DFT results

Crystal; System; Theory; Remark; Ground-state IAO charge of N [e]
amorphous Al2O3 on amorphous InGa3Zn2O8; "added N atom (bonded to 1 H at 1.02 Å, 1 Ga at 1.88 Å, 1 Zn at 1.96 Å and 1 Al at 2.01 Å; 0.5 Å into the amorphous InGa3Zn2O8 from the interface) at N on O's site with added H (charge 0; 1.0 Å into the amorphous InGa3Zn2O8 from the interface) in a stack"; HSE06; one small model of the interface; -1.10
amorphous Al2O3 on amorphous InGaZn4O7; "added N atom (bonded to 2 O at 1.33 to 1.34 Å and 1 Zn at 2.00 Å; 1.7 Å into the amorphous InGaZn4O7 from the interface) at an O vacancy with added N (charge +4; spin moment 1 μB; 1.7 Å into the amorphous InGaZn4O7 from the interface) in a stack"; HSE06; "one small model of the interface; includes a wider rearrangement of the stack; atoms move off their sites"; -0.03